Calculated properties

At the r2SCAN+U+rVV10 level, FeSb3O6 [P-1] shows a calculated min. direct gap of 2.18 eV.
At the HSE06 level, Be$_{3}$MgO$_{4}$ [P1, No. 1] shows a calculated min. direct gap of 6.49 eV and a mass per unit volume of 3.11 g/cm3.
According to r²SCAN, Al$_{2}$BN$_{3}$ [Pm, No. 6] has a calculated min. direct gap of 2.27 eV.
At the r2SCAN+rVV10 level, F$_{8}$MgMo [P$\bar{3}$, No. 147] shows a calculated min. direct gap of 3.91 eV.
At the r2SCAN+rVV10 level, Ag$_{2}$BiGeO$_{5}$ [Pbca, No. 61] shows a calculated min. direct gap of 0.47 eV.
According to HSE06, Cu$_{2}$NbO$_{11}$Ta$_{3}$ [C2/c, No. 15] has a calculated min. direct gap of 2.64 eV.
At the r²SCAN level, P8Se3S17 [C2] shows a calculated min. direct gap of 2.47 eV.
At the r2SCAN+U level, ordered Ga$_{0.5}$Al$_{0.5}$V$_{2}$O$_{4}$ [I$\bar{4}$m2, No. 119] shows a calculated min. direct gap of 0.61 eV.
At the r²SCAN level, AgNbO$_{4}$Pd [Ama2, No. 40] shows a calculated min. direct gap of 1.40 eV.
According to r2SCAN+rVV10, MgSe$_{6}$Y$_{2}$Zr [P2/c, No. 13] (no spin) has a calculated min. direct gap of 1.27 eV.
According to HSE06, AsBa$_{2}$I [R$\bar{3}$m, No. 166] has a calculated min. direct gap of 1.91 eV, a mass per unit volume of 4.68 g/cm3 and a ΔE vs. competing phases of -70 meV per atom.
According to HSE06, MgSnP2 [P21/c] has a calculated min. direct gap of 1.64 eV and a calculated SOC-corrected band gap of 1.64 eV.
According to r²SCAN, O$_{6}$Ru$_{2}$Zr [P4$_{2}$/mnm, No. 136] has a calculated min. direct gap of 0.43 eV.
According to r²SCAN, HfMg$_{4}$N$_{4}$ [C2/m, No. 12] (no spin) has a calculated min. direct gap of 1.34 eV.
According to HSE06, Fe$_{2}$Nb$_{4}$O$_{13}$ [C2/m, No. 12] has a calculated min. direct gap of 4.00 eV, a mass per unit volume of 4.58 g/cm3 and a ΔE vs. competing phases of 45 meV per atom.
At the HSE06 level, Cs$_{4}$H$_{2}$I$_{3}$P [Fmm2, No. 42] shows a calculated min. direct gap of 3.19 eV.